BaCaAs2 (space group #187) was studied in r²SCAN+rVV10, where its average Ba vibrational frequency ωav equals 87 cm^-1, its average Ca vibrational frequency ωav equals 179 cm^-1 and its average As vibrational frequency ωav equals 131 cm^-1.
Mo3Te4 (space group R-3) was studied in DFT-r2SCAN, where its average Mo vibrational frequency ωav equals 191 cm^-1 and its average Te vibrational frequency ωav equals 113 cm^-1.